Computed values

* L12 Fe3Ga, lead-for-gallium substitution (Pb_Ga), 1 in 8: MACE-MPA-0 (machine-learned potential) substitution energy 2.45 eV
* (101)-oriented Y3Ru2Ni surface (P4/mmm), 9.6 Å film: HSE06 density of states within about 0.2 eV of the Fermi level 0.432 states/eV per atom
* La5YIn6 (Immm): GGA-PBEsol elastic Debye temperature 194.0 K
* Ti4Fe3Pd (P4/mmm), neutral palladium-site vacancy (V_Pd), 32-atom cell, from the pure elements: GGA-PBEsol formation energy 1.26 eV
* (010)-oriented Ge5Si surface (P2_1/m), 4.0 Å film, hydrogen-capped: PET-MAD-S 1.6 (machine-learned potential) surface energy relative to the bulk and H2 molecules 0.385 J/m²
* Cs3CoH6 (Fm-3m): GGA-PBEsol (remark: without LO-TO splitting) highest zone-center phonon frequency 1805 cm-1
* TaNbGe4 (C2/m): HISS density of states within about 0.4 eV of the Fermi level 0.225 states/eV per atom
* TaIrSi (Pnma): HSE12s density of states within about 0.4 eV of the Fermi level 0.188 states/eV per atom